DFT results

Compound  Symmetry  Case  Functional  Result
delta-TaNi$_3$  -  +1% uniaxial deformation along [100]  r2SCAN  maximum first-shell Ni–neighbour separation r$_{max}$ 2.666 Å; mean transverse strain ε$_{trans}$ -0.267 %
ordered Cd$_{0.4}$Mg$_{0.6}$Se  I$\bar{4}$m2  -  PBEsol  E$_{form}$ -0.9 eV per atom